Computed values

CeNiGa₂ (space group Cmmm) / BEEF-vdW / formation energy per atom: -0.6 eV atom⁻¹
Y2RuPd (space group Fm-3m) / GGA-PBE / formation energy per atom: -0.6 eV atom⁻¹